Computed values

At the PBEsol on HSE06 geometries level, a F–Zr defect pair (F_O–Zr_La) in A-lanthana (charge -1, spin 1/2, on the O site with 6 La at a mean 2.73 Å, about C1 symmetry, nucleus: La with 7 O at 2.31 to 2.74 Å, 3.85 Å from the atom with the most spin) (remark: the cell is far too small for this state; the isotropic part lacks core polarization) shows an isotropic HFCC for lanthanum-139 of 24.1 MHz and an anisotropic ¹³⁹La hyperfine coupling constant b (A∥ = a + 2b) of -0.39 MHz.